{"formula": "copper", "sg": "Fm-3m, cubic", "case": "shear plane (111), shear direction [11-2], isotropic tension held at 2 GPa, remaining stresses relaxed, with the hydrostatically expanded crystal as the stress and strain reference", "xc": "r²SCAN", "enthalpy change on shearing to 13.1% strain at constant pressure [meV per atom]": 14.9, "enthalpy change on shearing to 14% strain at constant pressure [meV per atom]": 16.4, "enthalpy change on shearing to 15.8% strain at constant pressure [meV per atom]": 19.3, "enthalpy change on shearing to 17.5% strain at constant pressure [meV per atom]": 21.9}
{"formula": "NiAl", "sg": "Pm-3m", "case": "under a constant hydrostatic pressure of 8 GPa, in tension along [100], other stresses relaxed, stress and strain counted from the hydrostatic state", "xc": "r²SCAN", "remark": "past the first instability in r2SCAN", "enthalpy change ΔH at a tensile strain of 55% [meV per atom]": 743.9, "enthalpy change ΔH at a tensile strain of 57.5% [meV per atom]": 814.7, "enthalpy change ΔH at a tensile strain of 60% [meV per atom]": 886.4, "enthalpy change ΔH at a tensile strain of 62.5% [meV per atom]": 958.5, "enthalpy change ΔH at a tensile strain of 65% [meV per atom]": 1030.7, "enthalpy change ΔH at a tensile strain of 67.5% [meV per atom]": 1102.0}